First-principles data

Within rev-vdW-DF2, a layer of adsorbed N(CH<sub>3</sub>)<sub>2</sub> on Si-terminated hexagonal MoSi<sub>2</sub>(10-11) (periodic surface cell of 1.07 square nanometres) (remark: not checked against measurements) is found to have an E<sub>f</sub>/adsorbate (mean) at 0.9 per nm², gas references CH<sub>4</sub>, NH<sub>3</sub> and H<sub>2</sub> of 0.80 eV, an E<sub>f</sub>/adsorbate (mean) at 1.9 per nm², gas references CH<sub>4</sub>, NH<sub>3</sub> and H<sub>2</sub> of 0.90 eV and an E<sub>f</sub>/adsorbate (mean) at 2.8 per nm², gas references CH<sub>4</sub>, NH<sub>3</sub> and H<sub>2</sub> of 1.00 eV. an adlayer of SiH3 on Ru(10-15) (1.35 nm² cell) was studied in rev-vdW-DF2 (remark: at best metastable in rev-vdW-DF2), where its average formation energy per adsorbate with respect to SiH<sub>4</sub> and H<sub>2</sub> gases, 0.7 adsorbates/nm² equals -2.43 eV, its average formation energy per adsorbate with respect to SiH<sub>4</sub> and H<sub>2</sub> gases, 5.2 adsorbates/nm² equals -2.30 eV and its average formation energy per adsorbate with respect to SiH<sub>4</sub> and H<sub>2</sub> gases, 5.9 adsorbates/nm² equals -2.27 eV. an adlayer of atomic C on Si-terminated C49-TiSi2(021) (axes a < c < b) (1.36 nm² cell) was studied in rev-vdW-DF2 (remark: not checked against measurements; the surface itself rearranges; lies above a mixture of thinner and denser layers in rev-vdW-DF2), where its average formation energy per adsorbate with respect to CH<sub>4</sub> and H<sub>2</sub> gases, 8.1 adsorbates/nm² equals 1.87 eV. Within r2SCAN+rVV10//rev-vdW-DF2, CH<sub>3</sub>O on Mo(111) (periodic surface cell of 1.2 square nanometres) (remark: the surface itself rearranges) is found to have an E<sub>f</sub>/adsorbate (mean) at 11.6 per nm², gas references CH<sub>4</sub>, H<sub>2</sub>O and H<sub>2</sub> of 0.23 eV and an E<sub>f</sub>/adsorbate (mean) at 13.3 per nm², gas references CH<sub>4</sub>, H<sub>2</sub>O and H<sub>2</sub> of 0.56 eV. Within r2SCAN+rVV10//rev-vdW-DF2, a layer of adsorbed CH<sub>3</sub>C on silicon-terminated CoSi<sub>2</sub> (111) (periodic surface cell of 1.12 square nanometres) (remark: not checked against measurements; the surface itself rearranges) is found to have an average formation energy per adsorbate with respect to CH<sub>4</sub> and H<sub>2</sub> gases, 3.6 adsorbates/nm² of 2.52 eV, an average formation energy per adsorbate with respect to CH<sub>4</sub> and H<sub>2</sub> gases, 5.4 adsorbates/nm² of 2.51 eV, an average formation energy per adsorbate with respect to CH<sub>4</sub> and H<sub>2</sub> gases, 6.3 adsorbates/nm² of 2.50 eV, an average formation energy per adsorbate with respect to CH<sub>4</sub> and H<sub>2</sub> gases, 7.2 adsorbates/nm² of 2.57 eV and an average formation energy per adsorbate with respect to CH<sub>4</sub> and H<sub>2</sub> gases, 8.1 adsorbates/nm² of 2.55 eV. an adlayer of NiCp on Ni/Si-terminated NiSi(111) (periodic surface cell of 1.16 square nanometres) was studied in r2SCAN+rVV10//rev-vdW-DF2 (remark: not checked against measurements), where its average formation energy per adsorbed species at 0.9 per square nanometre, referred to solid nickel and the gases CH<sub>4</sub> and H<sub>2</sub> equals 4.61 eV, its average formation energy per adsorbed species at 1.7 per square nanometre, referred to solid nickel and the gases CH<sub>4</sub> and H<sub>2</sub> equals 4.66 eV, its average formation energy per adsorbed species at 2.6 per square nanometre, referred to solid nickel and the gases CH<sub>4</sub> and H<sub>2</sub> equals 4.70 eV, its average formation energy per adsorbed species at 3.5 per square nanometre, referred to solid nickel and the gases CH<sub>4</sub> and H<sub>2</sub> equals 5.14 eV and its average formation energy per adsorbed species at 4.3 per square nanometre, referred to solid nickel and the gases CH<sub>4</sub> and H<sub>2</sub> equals 5.56 eV. an EtCp overlayer on the (211) face of iridium (periodic surface cell of 1.09 square nanometres) was studied in RPBE//rev-vdW-DF2 (remark: not checked against measurements; a forced packing, past saturation), where its average formation energy per adsorbate with respect to CH<sub>4</sub> and H<sub>2</sub> gases, 3.7 adsorbates/nm² equals 8.17 eV. Within optB88-vdW//rev-vdW-DF2, an adlayer of atomic I on Al-terminated Al3Ta(110) (1.4 nm² cell) (remark: not checked against measurements) is found to have an average formation energy per adsorbate at a coverage of 6.5 nm⁻², relative to gas-phase I2 of -1.45 eV. an adlayer of atomic Si on W(110) (1.14 nm² cell) was studied in rev-vdW-DF2, where its average formation energy per adsorbate with respect to SiH<sub>4</sub> and H<sub>2</sub> gases, 0.9 adsorbates/nm² equals -1.29 eV, its average formation energy per adsorbate with respect to SiH<sub>4</sub> and H<sub>2</sub> gases, 2.6 adsorbates/nm² equals -1.36 eV, its average formation energy per adsorbate with respect to SiH<sub>4</sub> and H<sub>2</sub> gases, 5.3 adsorbates/nm² equals -1.29 eV, its average formation energy per adsorbate with respect to SiH<sub>4</sub> and H<sub>2</sub> gases, 10.5 adsorbates/nm² equals -1.13 eV, its average formation energy per adsorbate with respect to SiH<sub>4</sub> and H<sub>2</sub> gases, 14.1 adsorbates/nm² equals -1.02 eV and its average formation energy per adsorbate with respect to SiH<sub>4</sub> and H<sub>2</sub> gases, 16.7 adsorbates/nm² equals -0.87 eV. Within r2SCAN+rVV10//rev-vdW-DF2, NH on Rh(111) (periodic surface cell of 1.01 square nanometres) (remark: the slab's lower magnetic state isn't used) is found to have an average formation energy per adsorbate with respect to NH<sub>3</sub> and H<sub>2</sub> gases, 1.0 adsorbates/nm² of -0.28 eV, an average formation energy per adsorbate with respect to NH<sub>3</sub> and H<sub>2</sub> gases, 4.0 adsorbates/nm² of -0.18 eV, an average formation energy per adsorbate with respect to NH<sub>3</sub> and H<sub>2</sub> gases, 6.0 adsorbates/nm² of -0.08 eV, an average formation energy per adsorbate with respect to NH<sub>3</sub> and H<sub>2</sub> gases, 7.9 adsorbates/nm² of 0.05 eV, an average formation energy per adsorbate with respect to NH<sub>3</sub> and H<sub>2</sub> gases, 9.9 adsorbates/nm² of 0.25 eV and an average formation energy per adsorbate with respect to NH<sub>3</sub> and H<sub>2</sub> gases, 13.9 adsorbates/nm² of 0.63 eV. Within RPBE//rev-vdW-DF2, an adlayer of Cp on Mo/N-terminated β-Mo2N(001) (periodic surface cell of 1.08 square nanometres) (remark: not checked against measurements; a forced packing, past saturation; the program warned about an electronic state) is found to have an average formation energy per adsorbate with respect to CH<sub>4</sub> and H<sub>2</sub> gases, 5.6 adsorbates/nm² of 7.47 eV.